Calculated properties

When La3LuBeS7 (P63) is calculated with r2SCAN, the distance to the next valence band is 0.00 eV.
We ran r2SCAN+rVV10 on tetragonal AgInSnTe4 (No. 82) and found that its distance to the next valence band is 0.00 eV.
We ran r2SCAN+rVV10 on La3In5S12 (Ia-3d) and found that its distance to the next valence band is 0.00 eV.
When MgH2F6 (C2/c) is calculated with r2SCAN, the distance to the next valence band is 0.00 eV.
When monoclinic FrHg3F7 (No. 12) is calculated with r2SCAN, the distance to the next valence band is 0.29 eV.
We ran r2SCAN+rVV10 on Cs6H2Br3F (C2/m) and found that its distance to the next valence band is 0.00 eV.
When triclinic Na2VOF5 (No. 1) is calculated with r2SCAN, the distance to the next valence band is 0.08 eV.
We ran r2SCAN+rVV10 on triclinic C14H11N3O2S (No. 2) and found that its distance to the next valence band is 0.09 eV.
When CaGaTaO5 (C2/c) is calculated with r2SCAN, the distance to the next valence band is 0.10 eV.
When rhombohedral HoB6O9(OH)3 (No. 161) is calculated with r2SCAN, the distance to the next valence band is 0.00 eV.
We ran r2SCAN on rhombohedral Cs2Pb(TeO3)2 (No. 166) and found that its distance to the next valence band is 0.72 eV.
When trigonal RbPaNb2O8 (No. 164) is calculated with r2SCAN, the distance to the next valence band is 0.04 eV.
We ran r2SCAN+rVV10 on monoclinic SrCaPb2Cl8 (No. 10) and found that its distance to the next valence band is 0.11 eV.
When monoclinic Li2PbThS4 (No. 10) is calculated with r2SCAN, the distance to the next valence band is 0.90 eV.
We ran r2SCAN on RbSbO2 (C2/c) and found that its distance to the next valence band is 0.96 eV.
When triclinic C9H13ClN2O2 (No. 2) is calculated with r2SCAN+rVV10, the distance to the next valence band is 0.22 eV.
We ran r2SCAN+rVV10 on trigonal Rb2CeCl6 (No. 164) and found that its distance to the next valence band is 0.03 eV.
When monoclinic C11H14N2O (No. 15) is calculated with r2SCAN+rVV10, the distance to the next valence band is 0.00 eV.
When triclinic C10H4I2O3 (No. 2) is calculated with r2SCAN+rVV10, the distance to the next valence band is 0.08 eV.
We ran r2SCAN+rVV10 on tetragonal Bi2OS2 (No. 129) and found that its distance to the next valence band is 0.00 eV.
When BiScO4 (Cmmm) is calculated with r2SCAN, the distance to the next valence band is 0.51 eV.
When ZnC2O4·2H2O (C2/c) is calculated with r2SCAN+rVV10, the distance to the next valence band is 0.00 eV.
We ran r2SCAN+rVV10 on Cs2LiLuBi2 (Ibam) and found that its distance to the next valence band is 0.50 eV.
We ran r2SCAN on hexagonal SrCuAs (No. 194) and found that its distance to the next valence band is 0.00 eV.